Calculated properties

formula  system  functional  remark  result
amorphous SiO2 film surface with an areal OH density of 4.1/nm²  reaction O-H* + HfCp(NMe2)3 → O-Hf(C5H5)(NMe2)2* + HNMe2 (HfCp(NMe2)3 = (cyclopentadienyl)tris(dimethylamido)hafnium) at a full inhibitor layer of butyl(dimethylamino)dimethylsilane (bound by SiMe2(nBu)(NMe2) + H* → SiC6H15* + C2H7N; 2.1 per nm²), less one molecule per cell,, 1.45 nm² slab cell, gas phase at 10 Pa  transition-state theory on r2SCAN+rVV10  not checked against measurements; an unconfirmed saddle; one patch of a glass that a learned potential made; the slab has a lower form; with estimated vibrations  log10 of the net rate per site in s⁻¹, ignoring competing reactions (150 °C) 4.1; log10 of the net rate per site in s⁻¹, ignoring competing reactions (250 °C) 4.0; log10 of the net rate per site in s⁻¹, ignoring competing reactions (350 °C) 3.4
amorphous Al2O3 film surface with an areal OH density of 7.2/nm²  reaction C3H7O* + H* → iPrOH at a full inhibitor layer of isopropanol (bound by iPrOH + OH* → C3H7O* + H2O; 3.6 per nm²), A = 1.11 nm² per cell  transition-state theory on r2SCAN+rVV10  this method missed its lab check on layers' densities and losses; one patch of a glass that a learned potential made; the slab has a lower form  log10 of the net rate per site in s⁻¹, ignoring competing reactions (150 °C) 2.4; log10 of the net rate per site in s⁻¹, ignoring competing reactions (250 °C) 5.0; log10 of the net rate per site in s⁻¹, ignoring competing reactions (350 °C) 6.4; log10 of the net rate per site in s⁻¹, ignoring competing reactions (450 °C) 7.3
NH2/NH-terminated amorphous Si3N4 (4.3 NH2/nm², 4.3 NH/nm²)  reaction N-H* + HfCl4 → N-HfCl3* + HCl at a full inhibitor layer of butanoic acid (bound by nPrCOOH + NH2* → C4H7O2* + NH3; 4.3 per nm²), less one molecule per cell,, 1.16 nm² slab cell, gas phase at 10 Pa  transition-state theory on ωB97M-V//r2SCAN+rVV10  not checked against measurements; its edge-sharing tetrahedra may be unusually reactive; one patch of a glass that a learned potential made; the slab has a lower form; with estimated vibrations  log10 of the net rate per site in s⁻¹, ignoring competing reactions (150 °C) -8.2; log10 of the net rate per site in s⁻¹, ignoring competing reactions (250 °C) -4.1; log10 of the net rate per site in s⁻¹, ignoring competing reactions (350 °C) -1.7
bare ruthenium(0001)  reaction [C4H9S]* + Ru(cymene)(chd) → [C4H9S]Ru(cymene)* + chd (Ru(cymene)(chd) = (1,3-cyclohexadiene)(p-cymene)ruthenium) at a full inhibitor layer of butanethiol (bound by BuSH → C4H9S* + ½ H2; 5.7 per nm²), 1.57 nm² slab cell, gas phase at 10 Pa  transition-state theory on rev-vdW-DF2//r2SCAN+rVV10  not checked against measurements; from a constrained structure, not a true saddle; the final products' energy is unknown; with estimated vibrations  log10 of the net rate per site in s⁻¹, ignoring competing reactions (150 °C) -93.5; log10 of the net rate per site in s⁻¹, ignoring competing reactions (250 °C) -76.2; log10 of the net rate per site in s⁻¹, ignoring competing reactions (350 °C) -64.4
amorphous HfO2 film surface with an areal OH density of 6.7/nm²  reaction C5H13O2Si* + H* → C3H8 + C2H6O2Si* at a full inhibitor layer of trimethoxy(propyl)silane (bound by Si(nPr)(OMe)3 + H* → SiC5H13O2* + CH4O; 2.5 per nm²), A = 1.19 nm² per cell  transition-state theory on rev-vdW-DF2//r2SCAN+rVV10  r2SCAN+rVV10 missed its lab check on layers' densities and losses; one patch of a glass that a learned potential made; the loss may only thin the layer; with estimated vibrations  log10 of the net rate per site in s⁻¹, ignoring competing reactions (150 °C) -10.3; log10 of the net rate per site in s⁻¹, ignoring competing reactions (250 °C) -5.6; log10 of the net rate per site in s⁻¹, ignoring competing reactions (350 °C) -2.4; log10 of the net rate per site in s⁻¹, ignoring competing reactions (450 °C) -0.1
bare W(110)  reaction WCl5 → WCl5* (between the inhibitors) at a full inhibitor layer of bis(dimethylamino)dimethylsilane (bound by SiMe2(NMe2)2 → SiC4H12N* + C2H6N*; 1.3 per nm²), 1.48 nm² cell, gas at 10 Pa  transition-state theory on rev-vdW-DF2//r2SCAN+rVV10  not checked against measurements; from a constrained structure, not a true saddle; the adsorbed precursor is ionized, so this holds only at about one per cell; the top may be a constrained point on the way into the layer; with estimated vibrations  log10 of the net rate per site in s⁻¹, ignoring competing reactions (250 °C) 4.1; log10 of the net rate per site in s⁻¹, ignoring competing reactions (400 °C) 4.0; log10 of the net rate per site in s⁻¹, ignoring competing reactions (550 °C) 3.7
bare copper(111)  reaction [C2H3O2]* + Zr(NMe2)4 → NMe2* + [C2H3O2]Zr(NMe2)3* (Zr(NMe2)4 = tetrakis(dimethylamido)zirconium) at a full inhibitor layer of acetic acid (bound by AcOH → C2H3O2* + ½ H2; 6.7 per nm²), less one molecule per cell,, 1.48 nm² slab cell, gas phase at 10 Pa  transition-state theory on optB88-vdW//r2SCAN+rVV10  not checked against measurements; from a constrained structure, not a true saddle; the product can fall back, so it assumes a further step that takes 1 s; the top may be a constrained point on the way into the layer; with estimated vibrations  log10 of the net rate per site in s⁻¹, ignoring competing reactions (150 °C) -4.4; log10 of the net rate per site in s⁻¹, ignoring competing reactions (250 °C) -6.9; log10 of the net rate per site in s⁻¹, ignoring competing reactions (350 °C) -8.6
TiN(100) (clean surface)  reaction MoO2Cl2 → MoO2Cl* + Cl* at a full inhibitor layer of ethanethiol (bound by EtSH → C2H5S* + ½ H2; 5.0 per nm²), 1.78 nm² slab cell, gas phase at 10 Pa  transition-state theory on optB88-vdW//r2SCAN+rVV10  not checked against measurements; from a constrained structure, not a true saddle; other bonds change too; the product can fall back, so it assumes a further step that takes 1 s; with estimated vibrations  log10 of the net rate per site in s⁻¹, ignoring competing reactions (250 °C) 1.9; log10 of the net rate per site in s⁻¹, ignoring competing reactions (400 °C) -1.7; log10 of the net rate per site in s⁻¹, ignoring competing reactions (550 °C) -3.9